Computed values

crystal	system	theory	Ti-O distance (bond to the leaving group) [Å]
the third intermediate in the aqueous cleavage of the Ti-O bond of Ti(OSiH3)2(OH)-OSiH3 (a cluster model of a silicate of Ti) by HF2⁻	3 further explicit waters, etchant at 1 mol/L, a path on which the metal first binds the new group; at this point: with the bond whole and a new group other than water on the metal	B3LYP-D4/C-PCM	2.232